Pd2Pt3In2 (C2/m, #12) by r²SCAN -> optical reflectivity R at 450 nm 53 %, optical reflectivity R at 550 nm 57 %, optical reflectivity R at 633 nm 60 %, optical reflectivity R at 650 nm 61 %
Zr5Ga2Sn2 (Cmce, #64) by r²SCAN -> optical reflectivity R at 450 nm 44 %, optical reflectivity R at 550 nm 45 %, optical reflectivity R at 633 nm 46 %, optical reflectivity R at 650 nm 46 %
TiIrZn2 (P2_1/m, #11) by r²SCAN -> optical reflectivity R at 450 nm 49 %, optical reflectivity R at 550 nm 49 %, optical reflectivity R at 633 nm 53 %, optical reflectivity R at 650 nm 53 %
YPdZn4 (F-43m) by r²SCAN -> optical reflectivity R at 450 nm 46 %, optical reflectivity R at 550 nm 69 %, optical reflectivity R at 633 nm 68 %, optical reflectivity R at 650 nm 66 %
In10GaSn4 (I4/m, #87) by r²SCAN -> optical reflectivity R at 450 nm 76 %, optical reflectivity R at 550 nm 64 %, optical reflectivity R at 633 nm 69 %, optical reflectivity R at 650 nm 71 %
Y4P3Se (I4/mmm) by r²SCAN -> optical reflectivity R at 450 nm 32 %, optical reflectivity R at 550 nm 30 %, optical reflectivity R at 633 nm 28 %, optical reflectivity R at 650 nm 28 %
Bi2Ta3S6 (P6_3/mcm, #193) by r²SCAN -> optical reflectivity R at 450 nm 35 %, optical reflectivity R at 550 nm 32 %, optical reflectivity R at 633 nm 36 %, optical reflectivity R at 650 nm 36 %
ScZrN (P-6m2, #187) by r²SCAN -> optical reflectivity R at 450 nm 44 %, optical reflectivity R at 550 nm 52 %, optical reflectivity R at 633 nm 50 %, optical reflectivity R at 650 nm 50 %
Y2CuGe (Amm2, #38) by r²SCAN -> optical reflectivity R at 450 nm 37 %, optical reflectivity R at 550 nm 47 %, optical reflectivity R at 633 nm 50 %, optical reflectivity R at 650 nm 50 %
ThGa2 (I4_1/amd, #141) by r²SCAN -> optical reflectivity R at 450 nm 52 %, optical reflectivity R at 550 nm 55 %, optical reflectivity R at 633 nm 54 %, optical reflectivity R at 650 nm 55 %
Ca2NiSn3 (Cm, #8) by r²SCAN -> optical reflectivity R at 450 nm 53 %, optical reflectivity R at 550 nm 53 %, optical reflectivity R at 633 nm 54 %, optical reflectivity R at 650 nm 55 %
BaSrAg2Bi2 (P-3m1, #164) by r²SCAN+rVV10 -> optical reflectivity R at 450 nm 51 %, optical reflectivity R at 550 nm 52 %, optical reflectivity R at 633 nm 51 %, optical reflectivity R at 650 nm 50 %
Sr2CaAg9 (R-3m, #166) by r²SCAN -> optical reflectivity R at 450 nm 70 %, optical reflectivity R at 550 nm 78 %, optical reflectivity R at 633 nm 81 %, optical reflectivity R at 650 nm 82 %
Zr2NbSn (P4/mmm) by r²SCAN -> optical reflectivity R at 450 nm 54 %, optical reflectivity R at 550 nm 53 %, optical reflectivity R at 633 nm 51 %, optical reflectivity R at 650 nm 52 %
La2Mn3Cu9P7 (P-6, #174) by r²SCAN -> optical reflectivity R at 450 nm 48 %, optical reflectivity R at 550 nm 50 %, optical reflectivity R at 633 nm 50 %, optical reflectivity R at 650 nm 50 %
Hf4N3S (P6_3/mmc, #194) by r²SCAN -> optical reflectivity R at 450 nm 73 %, optical reflectivity R at 550 nm 73 %, optical reflectivity R at 633 nm 71 %, optical reflectivity R at 650 nm 71 %
Y3RuPt2 (P4/mmm) by r²SCAN -> optical reflectivity R at 450 nm 43 %, optical reflectivity R at 550 nm 52 %, optical reflectivity R at 633 nm 62 %, optical reflectivity R at 650 nm 62 %
ZrNbB2 (Amm2, #38) by r²SCAN -> optical reflectivity R at 450 nm 43 %, optical reflectivity R at 550 nm 46 %, optical reflectivity R at 633 nm 50 %, optical reflectivity R at 650 nm 51 %
Ta2Ru5SnB2 (P4/mbm) by r²SCAN -> optical reflectivity R at 450 nm 52 %, optical reflectivity R at 550 nm 52 %, optical reflectivity R at 633 nm 53 %, optical reflectivity R at 650 nm 52 %
MgRh3B (P63/mmc) by r²SCAN -> optical reflectivity R at 450 nm 60 %, optical reflectivity R at 550 nm 63 %, optical reflectivity R at 633 nm 63 %, optical reflectivity R at 650 nm 62 %
Ti6Mo5Ni (Cmmm) by r²SCAN -> optical reflectivity R at 450 nm 55 %, optical reflectivity R at 550 nm 54 %, optical reflectivity R at 633 nm 59 %, optical reflectivity R at 650 nm 61 %
La2Rh6Sb (C2/m, #12) by r²SCAN -> optical reflectivity R at 450 nm 51 %, optical reflectivity R at 550 nm 55 %, optical reflectivity R at 633 nm 61 %, optical reflectivity R at 650 nm 62 %
Ag3GaAl2 (Pmmn, #59) by r²SCAN -> optical reflectivity R at 450 nm 75 %, optical reflectivity R at 550 nm 73 %, optical reflectivity R at 633 nm 70 %, optical reflectivity R at 650 nm 70 %
Mg3Pt (P6_3cm, #185) by r²SCAN -> optical reflectivity R at 450 nm 65 %, optical reflectivity R at 550 nm 64 %, optical reflectivity R at 633 nm 63 %, optical reflectivity R at 650 nm 63 %